DFT results

hybrid DFT (HSE06) gives BaPbHfZrO6 (space group Cm) (remark: doubtful: it includes the strain energy of another functional's geometry) a ΔE_mix vs. Imm2 BaPbHf2O6 and Imm2 BaPbZr2O6 of -0.241 meV/atom.